Simulation summary

gaseous Sn(MeCp)2⁺, doublet, rearranged, cation of: bis(methylcyclopentadienyl)tin by ωB97X-D3(BJ) => shortest Sn-C distance 2.417 Å